First-principles data

cyclo[CCH(O)CHCHCH](ads) + O(ads) → cyclo[C(O)CCHCHCH](ads) + OH(ads) on Cu(111) / optB88-vdW//rev-vdW-DF2 (remark: not checked against measurements) / reaction energy at infinite separation of the adsorbed species -0.70 eV
zinc-blende AlAs (space group No. 216), vacancy-H pair (V_{As}–H_{i}), charge -2, atom: Al with 3 As at 2.49 to 2.61 Å and 1 Al at 2.67 Å, bonded to the defect's own Al / DFT (r2SCAN) / Al Bader charge q (ground state) 1.04 e / Δq_Bader(Al) relative to the pristine bulk -0.95 e
tetragonal TiAl3 (space group No. 139), Sc on the Al site (Sc_{Al}), most favorable crystallographically distinct site / DFT (r2SCAN) / partial charge on scandium from Bader analysis 1.20 e / atomic magnetic moment of scandium 0 μB / Ω_rel 8.3 Å^3 / shortest scandium-titanium distance 2.82 angstrom / shortest scandium-aluminum distance 2.90 angstrom
the reaction SiIOCH3* → CH3O* + SiI* on Si-terminated ZrSi2(021) (axes c < a < b) / r2SCAN+rVV10//rev-vdW-DF2 (remark: the same calculation in rev-vdW-DF2 missed its lab check) / energy barrier for the surface reaction from the adsorbed initial state 0.75 eV
wurtzite GaN, O-vacancy pair (O_{N}–V_{N}), total magnetic moment 1 μB for q = +1 and 0 μB for q = 0 / DD-r2SCAN (remark: such values missed their lab check) / emission linewidth at 0 K for hole capture by the 0 charge state 0.41 eV
cubic CoSi2 (space group No. 225), brittle cleavage along a (111) sheet of Ti solutes occupying Co lattice sites, fluorite-type structure, 2.05 Ti per nm² (1 per 4 primitive surface cells), charge-neutral cell, cleaved between atomic planes 1.53 Å apart, Si-terminated on both sides / PBEsol on rescaled r2SCAN geometries (remark: not checked against measurements) / change in unrelaxed cleavage energy per Ti atom with respect to the pristine crystal -0.57 eV / maximum traction under rigid separation (estimated at the r2SCAN peak-traction opening) 28.5 GPa / relative change in maximum cleavage stress with respect to the pristine crystal, estimated at the separation where the r²SCAN traction peaks -2.4 %
AlCl3 adsorbate on NiAl(100), Al-terminated / optB88-vdW//rev-vdW-DF2 (remark: the same calculation in rev-vdW-DF2 missed its lab check) / adsorption energy (negative values indicate binding) -2.80 eV / formation energy referenced to solid Al and gas-phase HCl and H2 -6.09 eV
the gas-phase ligand exchange Ni(tmeda)Cl2 + Al(CH3)3 → Ni(tmeda)(CH3)Cl + Al(CH3)2Cl, tmeda: tetramethylethylenediamine / collision-limit rate theory on ωB97M-V//ωB97X-D3(BJ) (remark: not checked against measurements; no saddle was found, and the real rate may be far lower; a ground state's spin is unsure) / base-10 logarithm of an upper bound on the probability of reaction per collision (100 °C, high-pressure limit) -3.1 / base-10 logarithm of an upper bound on the probability of reaction per collision (200 °C, high-pressure limit) -2.3 / base-10 logarithm of an upper bound on the probability of reaction per collision (300 °C, high-pressure limit) -1.8 / base-10 logarithm of an upper bound on the probability of reaction per collision (400 °C, high-pressure limit) -1.4
YAl3N4 (space group Cm), Rh on Y's site, an ordered alloy / r2SCAN with HSE06 band edges (remark: less sure for a partly filled d or f shell; a charge may not be stable; an unsure finite-size correction; the carriers may be the host's own; the host's gap may be too narrow) / (+2/+3) level relative to the valence band maximum 0.12 eV / (+2/+3) level's depth below the conduction band minimum 3.59 eV
non-crystalline In–Ga–Zn oxide with [In]:[Ga]:[Zn] = 1:1:2, O atom (bonded to 2 In, 1 Ga and 1 Zn; 3.38 Å from the defect) at an O vacancy (charge +2; the missing O was bonded to 2 In and 2 Zn; nearest metals Zn at 1.8 Å, In at 2.3 Å, In at 2.3 Å, Zn at 2.8 Å and Ga at 3.3 Å) / DFT (r2SCAN) (remark: such values missed their lab check; a learned potential made the glass) / ¹⁷O quadrupolar coupling constant C_Q -2.23 MHz / quadrupole asymmetry parameter η 0.80
tetragonal Ru2Al3 (space group No. 139), Pt on the Ru site (Pt_{Ru}), chemical-potential range limited by precipitation of the pure elements or by vacancies forming spontaneously, without other compounds as competing phases / optB86b-vdW on r2SCAN geometries (remark: not checked against measurements) / solution energy of Pt under Ru-rich conditions, relative to bulk Pt -0.88 eV / solution energy of Pt under Al-rich conditions, relative to bulk Pt -2.55 eV
the reaction SiH3Cl* → SiH3* + Cl* on Ni/Si-terminated NiSi(111) precovered with 0.6 iPr-dad per nm², 1.54 nm² cell, iPr-dad: 1,4-diisopropyl-1,4-diazabutadiene / rev-vdW-DF2 (remark: this method missed its lab check on clean surfaces' barriers; an adsorbed state may be short-lived; the saddle is mainly another motion than the bond's breaking; further bonds break past the saddle) / energy barrier for the surface reaction from the adsorbed initial state 0.15 eV
reaction Ni(CH2CHCH2)(Cp)* → Ni(Cp)* + CH2CHCH2* on Ni-terminated δ-Ni2Si(100) (axes b < a < c) precovered with 1.9 CH2CHCH2 per nm², supercell area of 1.05 nm² / r2SCAN+rVV10//rev-vdW-DF2 (remark: the same calculation in rev-vdW-DF2 missed its lab check on clean surfaces' barriers; the layer rearranges into a higher form than its reference, and a lower one may exist; no saddle was found on the path) / barrier along the proposed path, relative to the gas-phase reactant -1.58 eV
non-crystalline In–Ga–Zn oxide with [In]:[Ga]:[Zn] = 1:4:1, O atom (neighbours Ga at 1.90 Å (which has 4 O), Ga at 1.93 Å (4 O), Ga at 1.94 Å (5 O)), quenched structure 7, no defects, broadening of 1 eV, energy axis shifted so the ZnO peak matches experiment / LAK with a full core hole on r2SCAN geometries (remark: such values missed their lab check; a learned potential made the glass) / O K-edge absorption threshold (taken at a cross-section of 0.25 Mb) 532.71 eV / centre of gravity of the oxygen K-edge X-ray absorption spectrum over 528–548 eV 538.76 eV / O K-edge XAS peak position (1st of 3 peaks) 534.9 eV / position of the 2nd of 3 oxygen K-edge absorption peaks 536.5 eV / O K-edge XAS peak energy E_peak (3rd of 3) 540.7 eV
the reaction WCl6* → WCl5* + Cl* on Si-terminated tetragonal WSi2(112) precovered with 14.5 Si per nm², 1.24 nm² cell / RPBE//rev-vdW-DF2 (remark: this method puts whole depositions too far uphill; the layer rearranges into a lower form than its reference; an adsorbed state may be short-lived; the surface itself rearranges; the search may have missed a lower arrangement of the layer) / reaction energy at infinite separation of the adsorbed species -1.14 eV
H interstitial near the Al2O3/Al0.25Ga0.75N(0001) interface, 0.9 Å from interface 2 toward the Al0.25Ga0.75N bulk, N-polar Al0.25Ga0.75N(000-1) in contact with Al2O3, +1 charge state bonded to 1 N, -1 charge state bonded to 2 Al / hybrid DFT (HSE06) (remark: one site in one model) / net spin magnetic moment in charge state +1 0.00 μB / d_min of the H atom (bond to N, q = +1) 0.999 angstrom / q_IAO(H), charge state +1 0.26 e
hawleyite (CdS), Bi on the Cd site (Bi_{Cd}) / r2SCAN with HSE06 band edges + a polaron self-interaction correction (remark: spin-orbit coupling matters here, and is left out) / (0/+1) level relative to the valence band maximum 2.04 eV / (0/+1) level's depth below the conduction band minimum 0.07 eV
sapphire (Al2O3), C-vacancy pair (C_{Al}–V_{O}), overall spin moment 0 μB when the defect charge is +1, 1 μB when it is 0, metastable arrangement when it is 0 / hybrid DFT (HSE06) (remark: one charge is never the lowest (negative U); such barriers missed their lab check, and real ones can be far lower) / activation barrier for capture of an electron at charge +1, Marcus model 0.45 eV / classical barrier for hole capture at charge state 0 (configuration-coordinate diagram) 1.70 eV / Marcus barrier height for hole trapping at the defect with charge 0 1.56 eV
monoclinic ordered Ga0.125Al0.875N (space group No. 8), Mn at an interstitial site (Mn_{i}), ordered alloy, at the chemical-potential limit that minimizes the defect formation energy, μ_Mn = -0.39 eV referenced to the element / r2SCAN with HSE06 band edges (remark: a lower state may be missing; not checked against measurements) / formation energy in the +2 charge state with the Fermi level at the valence band maximum 1.09 eV / formation energy in the +1 charge state with the Fermi level at the valence band maximum 3.62 eV / formation energy in the 0 charge state with the Fermi level at the valence band maximum 7.64 eV / formation energy in the -1 charge state with the Fermi level at the valence band maximum 12.60 eV / formation energy in the -2 charge state with the Fermi level at the valence band maximum 17.73 eV / defect formation energy E^f for a mid-gap Fermi level 6.23 eV
a single Bi adatom on Ni(100) / RPBE / adatom–Ni bond length (shortest) at the most stable site 2.65 angstrom / z_ad − z_top(clean) at the lowest-energy site 1.96 angstrom / net atomic charge from Bader analysis at the most stable site 0.23 e / absolute Hirshfeld spin moment of the adatom at its most stable site 0.05 μB
HfF4(-111), top Hf atom (originally bonded to 6 F) carrying 1 CH3 (the surface has 1 F fewer), 1.78 nm² supercell / r2SCAN+rVV10 / atoms-in-molecules (AIM) Bader charge of Hf 2.76 e / sum of the Bader charges of the ligands -0.52 e / displacement of the Hf atom away from the surface 0.03 angstrom / shortest Hf–surface bond length 2.06 angstrom / no. of Hf-surface bonds left 4
MoCp(NO) adsorbed on Mo(111) / rev-vdW-DF2 (remark: some starts fell apart, so it may be short-lived) / shortest Mo(adsorbate)–Mo(surface) bond length 2.45 angstrom / closest C(ads)–Mo(surf) contact 2.34 angstrom / closest N(ads)–Mo(surf) contact 2.05 angstrom / closest O(ads)–Mo(surf) contact 2.17 angstrom / longest carbon-carbon bond length in the adsorbate 1.44 angstrom / largest Mo-C bond length inside the adsorbate 2.65 angstrom
amorphous gallium zinc oxide with an atomic Ga:Zn ratio of 1:1, O atom (bonded to 2 Ga and 2 Zn; 3.41 Å from the defect) at an O vacancy holding one H (charge -1; as H on metal; the missing O was bonded to 2 Ga and 1 Zn; nearest metals Ga at 1.2 Å, Ga at 1.7 Å, Zn at 2.7 Å, Ga at 3.5 Å and Zn at 3.6 Å) / HSE06 on r2SCAN geometries (remark: such values missed their lab check; a learned potential made the glass; metals trap two of the electrons) / ¹⁷O quadrupolar coupling constant C_Q -2.98 MHz
non-crystalline In–Ga–Zn oxide with [In]:[Ga]:[Zn] = 1:3:6, H atom (neighbours Zn at 1.64 Å (which has 4 O), In at 1.95 Å (5 O); nearest O at 2.60 and 2.64 Å; H at 2.12 Å) at an O vacancy holding two H (charge 0; as two H on metals; the missing O was bonded to 3 In and 1 Zn; nearest metals Zn at 2.3 Å, In at 2.3 Å, In at 2.4 Å, In at 2.5 Å and In at 3.0 Å) / DFT (r2SCAN) (remark: such values missed their lab check, which had only other elements; a learned potential made the glass) / electric quadrupole coupling constant C_Q of the ²H nucleus 0.053 MHz / quadrupole asymmetry parameter η 0.46